Task: estimate the RPBE//rev-vdW-DF2 result for cyclo[CCHCHCHCHCH] adsorbed on Mo(111) (remark: the same calculation in rev-vdW-DF2 missed its lab check).
Answer: ΔEf [CH₄(g)/H₂(g) reference] 7.22 eV

Task: estimate the rev-vdW-DF2 result for Ni(cyclo[CCHCHCHCH])(CH2CHCH2) adsorbed on Al/Ni-terminated NiAl(110) precovered with 0.6 Ni(Cp) per nm² (1.64 nm² cell) (remark: this method missed its lab check on clean surfaces).
Answer: formation energy, ΔE_form, using solid Ni, CH₄ gas and H₂ gas as references 8.67 eV